Calculated properties

B3LYP-D4/C-PCM run on transition state 2 for aqueous-phase rupture of the Ge–O bond by HF plus H₃O⁺ in a Ge(OGeH₃)(OH)₂-OGeH₃ cluster representing GeO₂, 3 further explicit waters, etchant at 1 mol/L, its parts already together, associative path; at this point: Ge-O breaks finished: Ge-O distance (bond to the leaving group) = 2.947 Å, magnitude of the imaginary frequency = 31 cm-1